DFT results

crystal & symmetry & method & remark & result \\
\hline
CaRhO$_{6}$Cl & P312 & PBEsol & doubtful: two programs disagree under PBEsol & relative permittivity ε$_{r}$ (electronic contribution, averaged over directions) 10.50; zero-frequency electronic refractive index (directional average) 3.241 \\
Ca$_{6}$SeS$_{5}$ & C2/m & PBEsol & - & relative permittivity ε$_{r}$ (electronic contribution, averaged over directions) 5.317; zero-frequency electronic refractive index (directional average) 2.306 \\
SrPdH4 & Immm & r2SCAN+D3(BJ) & - & relative permittivity ε$_{r}$ (electronic contribution, averaged over directions) 5.038; zero-frequency electronic refractive index (directional average) 2.245 \\
Cs$_{2}$Li$_{2}$ZrSe$_{4}$ & C222 & r2SCAN+D3(BJ)-ATM & - & relative permittivity ε$_{r}$ (electronic contribution, averaged over directions) 3.821; zero-frequency electronic refractive index (directional average) 1.955 \\
BaLaF$_{5}$ & C2/c & r²SCAN & - & relative permittivity ε$_{r}$ (electronic contribution, averaged over directions) 2.475; zero-frequency electronic refractive index (directional average) 1.573 \\
Rb$_{3}$AuSeS & R3c & HLE16 & - & relative permittivity ε$_{r}$ (electronic contribution, averaged over directions) 2.793; zero-frequency electronic refractive index (directional average) 1.671; birefringence Δn (n$_{e}$ − n$_{o}$) 0.266 \\
CaTlAlS4 & Cmcm & PBEsol & doubtful & relative permittivity ε$_{r}$ (electronic contribution, averaged over directions) 6.171; zero-frequency electronic refractive index (directional average) 2.484 \\
CsCaBN$_{2}$ & I-4m2 & PBEsol & doubtful & relative permittivity ε$_{r}$ (electronic contribution, averaged over directions) 3.594; zero-frequency electronic refractive index (directional average) 1.896 \\
Ag$_{3}$SnF$_{7}$ & Cm & PBEsol & doubtful & relative permittivity ε$_{r}$ (electronic contribution, averaged over directions) 3.482; zero-frequency electronic refractive index (directional average) 1.866 \\
KLi$_{2}$SbSe$_{4}$ & I-42m & r²SCAN & - & relative permittivity ε$_{r}$ (electronic contribution, averaged over directions) 4.855; zero-frequency electronic refractive index (directional average) 2.204 \\
MgHg2Be3S6 & Cm & PBEsol & - & relative permittivity ε$_{r}$ (electronic contribution, averaged over directions) 6.400; zero-frequency electronic refractive index (directional average) 2.530 \\
ZnPtO$_{3}$ & R3c & PBEsol & doubtful & relative permittivity ε$_{r}$ (electronic contribution, averaged over directions) 10.52; zero-frequency electronic refractive index (directional average) 3.243 \\